Calculated properties

Pd4InGa3 (R3), (10-11) surface, slab: large
functional: r2SCAN
adsorption energy of C by r2SCAN: 3.90 eV
adsorption energy of CH3 by r2SCAN: 0.79 eV
adsorption energy of C less that of CH3 by r2SCAN: 3.11 eV

Rb4Ir4Pt4Ge3SiAs4 (P4mm), (001) surface, slab: large
functional: r2SCAN
adsorption energy of C by r2SCAN: 3.88 eV